Calculated properties

DFT (PBE) run on W₃Ta₃B₂P₂ in Amm2 finished: formation energy = -0.4 eV per atom
DFT (PBE) run on Ti₄Pt₄SnPb₃ in P4̄3m (remark: doubtful: it includes the strain energy of another functional's geometry) finished: formation energy = -0.5 eV per atom